diamond (carbon), Ru_C center, charge +1, spin 1/2, about D2d symmetry, nucleus: Ru with 12 C at 1.82 to 2.58 Å, part of the defect and with the most spin by HSE06 (remark: transition-metal guests' couplings missed their lab check; the orbital term is left out, and may be large) => isotropic HFCC of ¹⁰¹Ru 37.2 MHz, dipolar hyperfine coupling T of ruthenium-101 (A∥ = a_iso + 2T) -33.9 MHz